Computed values

Crystal; Symmetry; Case; Functional; Electronic density of states near the Fermi level (within about 0.2 eV) [states/eV per atom]
orthorhombic ordered W0.5Mo0.5Te2; Pmn21; 2D sheet, layer number N = 1; optB86b-vdW; 0.198